- bare Rh(111), W atom (in Cl4W; bonded to 4 Cl, and to 3 Rh of the surface) of the adsorbed product of the step WCl5 → WCl4* + Cl*, coverage 1.01 per nm²: r²SCAN+rVV10 (remark: the product may have lower forms) smallest bond length d(W–Cl) 2.29 angstrom, max. W-Cl bond distance 2.45 angstrom, shortest W–Rh bond length to the surface 2.29 angstrom, max. W-Rh bond length (adsorbate-substrate) 2.74 angstrom, height z (z = 0 at the top heavy atom of the adsorbate-free surface) 2.1 angstrom